Computed values

Crystal	Symmetry	Case	Method	Remark	Result	lab value
Ba4Zn3	R-3m	neutral Zn vacancy (8-fold site), 28-atom cell	HSE06 hybrid DFT	-	D(E) averaged from about 0.4 eV below to about 0.4 eV above E_F 0.949 states/eV per atom	-
Mg8Si3GeO16	Pm	-	r2SCAN meta-GGA	-	formation energy per atom -3.0 eV per atom	-
RuPd7	Fm-3m	-	DFT-LDA	-	D(E) averaged from about 0.4 eV below to about 0.4 eV above E_F 1.647 states/eV per atom	-
IrBi3O7	Cmcm	S substituting for O (site 2 of 4), 1 in 28	DFT-LDA	-	D(E) averaged from about 0.4 eV below to about 0.4 eV above E_F 0.349 states/eV per atom	-
NbWSSe3	Pmn2_1	-	rVV10	-	D(E) averaged from about 0.4 eV below to about 0.4 eV above E_F 0.463 states/eV per atom	-
CuTa2O6	P-1	-	r2SCAN meta-GGA	-	maximum atom-resolved spin moment 0.683 μB	-
MgZnO2	Pmc2_1	(010)-oriented surface, 5.6 Å film	r2SCAN meta-GGA	-	surface formation energy 1.4 J m-2	-
MgRh2	-	film, in (10-10) orientation,, about 13 Å thick, with Al for the outermost Mg	HSE12s	-	D(E) averaged from about 0.2 eV below to about 0.2 eV above E_F 0.381 states/eV per atom	-
Sr2YScAu4Zn4	C2/m	-	r2SCAN meta-GGA	-	longitudinal sound speed in the polycrystalline material 3.318 km s⁻¹; shear sound speed (polycrystalline) 1.527 km s⁻¹; Debye temperature (elastic) 182.2 K	-
MgTi2Ni3	P4/mmm	-	MACE-MPA-0 (machine-learned potential)	-	average volume per atom 14 Å3/atom	-
Ti3V2Al	Cmmm	-	vdW-DF2	-	D(E) averaged from about 0.4 eV below to about 0.4 eV above E_F 1.691 states/eV per atom	-
2H graphite (C)	-	-	r2SCAN+rVV10	-	a-axis length 2.456 angstrom	a = 2.461, c = 6.709 Å (graphite)
In5NP4	Cm	neutral indium monovacancy (V(In)) (site 2 of 5), 30-atom cell	LAK	doubtful: the moment doesn't fit the electron count, so bands are partly filled on this k-mesh	total magnetization of the cell 1.224 μB; maximum atom-resolved spin moment 0.147 μB	-
Cu2InAlSe4	I-42m	(100)-oriented surface, 11.3 Å film	HSE12	-	calculated band-gap energy 1.5 eV	-
TaCo2Ni	R-3m	-	EAM (force field)	-	bulk modulus K 219 GPa	-
Nb3B2	P4/mbm	magnesium on the niobium site (Mg(Nb)) (12-fold site), 1 in 18	r2SCAN+rVV10	-	substitution energy 1.6 eV	-
Mg5Pt3	I4/mcm	-	PET-OMat-S (machine-learned potential)	-	C44 2.39 GPa; ν_H 0.409	-
AgCu9	Cmmm	-	SevenNet-0 (machine-learned potential)	-	modulus of rigidity (Hill average) 37.66 GPa; Young's modulus (Voigt–Reuss–Hill average) 103.4 GPa; ν_H 0.373; longitudinal sound speed in the polycrystalline material 4.518 km s⁻¹; shear sound speed (polycrystalline) 2.035 km s⁻¹; Debye temperature (elastic) 295.1 K	-
Nb2MoSe6	C2/m	two-dimensional crystal, 2 layers	v2-sregTM	-	work function φ 5.4 eV	-
Cs2RuCl6	Fm-3m	(110)-oriented surface, 3.6 Å film	AM05	doubtful: it includes the strain energy of another functional's geometry	surface formation energy 0.1 J m-2	-
TaNi14Ga	P4/mmm	-	r2SCAN meta-GGA	-	D(E) averaged from about 0.4 eV below to about 0.4 eV above E_F 0.956 states/eV per atom; spin polarization near the Fermi level -65.60 %; maximum atom-resolved spin moment 0.982 μB	-
RhMn3Se8	P-3m1	-	SOGGA11	doubtful: it includes the strain energy of another functional's geometry	formation energy per atom -0.3 eV per atom	-
Hf3TiMo4N4	I4mm	-	r2SCAN meta-GGA	-	average volume per atom 13 Å3/atom	-
PbCd3SSe3	Pmm2	-	DFT (PBEsol)	-	calculated widest band gap in the vicinity of the Fermi level 0.857 eV; calculated energy gap between occupied and unoccupied states 0.857 eV	-